Calculated properties

crystal	space group	functional	calculated E_g [eV]
palladium indium arsenide Pd5InAs	P4/mmm	HSE06	0.00
lithium neptunium chloride LiNpCl6	R-3	HSE06	2.55
calcium rhodium oxide CaRh2O6	P-31m	HSE06	1.14
lutetium nickel fluoride LuNiF6	C2/m	HSE06	2.78